We ran r2SCAN on monoclinic Ag2USb2S6 [C2/m, No. 12] and found that its volume is 24.2 Å³/atom.

We ran r2SCAN+rVV10 on triclinic C14H9Cl3N2 [P-1, No. 2] and found that its distance to the next valence band is 0.17 eV.

We ran r2SCAN+U on tetragonal ScZrMoO6 [P42nm, No. 102] and found that its mean Bader charge (Sc) is 2.15 e, its mean Bader charge (Zr) is 2.71 e, its mean Bader charge (Mo) is 2.71 e and its mean Bader charge (O) is -1.26 e.

We ran r2SCAN on Pb(BF4)2 [C2/m] and found that its hole mass (along b) is 1.9 m_e, its hole mass (at 13° from the normal to the ab plane) is 12 m_e and its hole mass (at 13° from a) is 16 m_e.